Calculated properties

The (110) face of RuPdGa₂ (Fm3̄m, cubic) (4.3 Å film) was studied in PET-OMat-S (machine-learned potential), where its γ_surf equals 1.14 J/m².